Calculated properties

Ta3CN2 (space group P-6m2) was studied in BLYP, where its mean density of states in a window of roughly ±0.4 eV centred on E_F equals 0.380 states/eV per atom.
Within HISS, a two-dimensional structure of InGaSSe (space group No. 156) (2 layers) is found to have a computed electronic band gap of 2.4 eV.
Zr substituting for Fe in epsilon-FeSi (space group P213) (1 in 32) was studied in GGA-PBEsol, where its total spin moment m_s of the cell equals 2 μ_B and its largest single-site spin moment (m_max) equals 0.223 μ_B.
The (001) surface of TaNi4P2 (space group P42/mnm) (5.2 Å film) was studied in r2SCAN meta-GGA, where its work function Φ equals 4.8 eV.
Within GGA-PBEsol, Bi_Mo (site 2 of 6) in Nb₂Mo₆CN₇ (space group No. 156) (16.7% Bi) is found to have an a-axis lattice constant of 2.915 Å, a c-axis length of 23.80 Å, an average nearest-neighbor distance at the 6-coordinate dopant site of 2.724 Å and a volume change per atom of 8.900 %.
Within HSE06 hybrid DFT, the (11-20) surface plane of TlCdSbCl₆ (space group No. 149) (3.4 Å film) is found to have an ionization energy of 7.2 eV.
Within rVV10, Al_Ni in Ni₂PTe₂ (space group No. 194) (1 in 12) (remark: doubtful) is found to have a ΔE_sub of -0.2 eV.
Within HLE17, neutral Niᵢ in Hf₂Ni₃CuAl₂ intermetallic (space group No. 156) (32-atom cell) is found to have a mean density of states in a window of roughly ±0.4 eV centred on E_F of 0.656 states/eV per atom.